[r²SCAN+rVV10] bare Co(0001) surface, Si atom (in Cl2Si; bonded to 2 Cl, and to 2 Co of the surface) of reacted SiH2Cl2 (split into Cl2Si (on Co) and 2 × H (on Co)), adsorbed at a surface density of 1.19 × 10¹⁴ per cm² (remark: other products may be lower): distance from Si to its nearest bonded Cl neighbour = 2.06 angstrom, distance from Si to its farthest bonded Cl neighbor = 2.13 angstrom, length of the shortest bond from silicon to surface cobalt = 2.20 angstrom, distance from Si to the farthest surface Co atom bonded to it = 2.21 angstrom, height along the surface normal, measured from the adsorbate-free slab's topmost heavy atom = 1.9 angstrom